According to r²SCAN with semicore states, an O atom (bonded to 2 In, 1 Ga and 1 Zn at 1.89 to 2.19 Å) in non-crystalline InGaZnO4 (quenched structure 1, no defects) (remark: such values missed their lab check; a learned potential made the glass) has a ¹⁷O quadrupolar coupling constant C_Q of 2.56 MHz.